reaction Rh(C2H4)2(acac)* → Rh(CH3C(O)CHC(CH2)O)(C2H4)2* + H* on Rh(211) precovered with 11.2 H per nm², 1.78 nm² cell, acac: acetylacetonate
functional: harmonic transition-state theory on r²SCAN+rVV10//rev-vdW-DF2
remark: the same calculation in rev-vdW-DF2 missed its lab check on clean surfaces' barriers; the slab's lower magnetic state isn't used; may be too fast, as any rise to the separated fragments isn't counted
log10 of the rate constant of the forward reaction in s⁻¹ at 200 °C: 10.5
log10 of the rate constant of the forward reaction in s⁻¹ at 300 °C: 10.8
log10 of the rate constant of the forward reaction in s⁻¹ at 400 °C: 11.1

the reaction RuO(C6H6)* → Ru(C6H6)* + O* on Ru(0001)
functional: harmonic transition-state theory on RPBE//rev-vdW-DF2
remark: an adsorbate's ring lies on the surface, and has nearly left its metal
log10 of the rate constant of the forward reaction in s⁻¹ at 200 °C: 13.0
log10 of the rate constant of the forward reaction in s⁻¹ at 300 °C: 13.1
log10 of the rate constant of the forward reaction in s⁻¹ at 400 °C: 13.1

CH3OH* → CH3* + OH* on the Ir(211) surface with 1.6 (EtCp) nm⁻² preadsorbed, supercell area of 1.82 nm²
functional: harmonic transition-state theory on r²SCAN+rVV10//rev-vdW-DF2
remark: the same calculation in rev-vdW-DF2 missed its lab check on clean surfaces' barriers
log10 of the rate constant of the forward reaction in s⁻¹ at 200 °C: -2.4
log10 of the rate constant of the forward reaction in s⁻¹ at 300 °C: 0.3
log10 of the rate constant of the forward reaction in s⁻¹ at 400 °C: 2.1
log10 of the reverse rate constant in s⁻¹ at 300 °C, per site at unit coverages: -12.1
log10 of the reactive sticking coefficient at 300 °C, neglecting site blocking by the layer: -8.2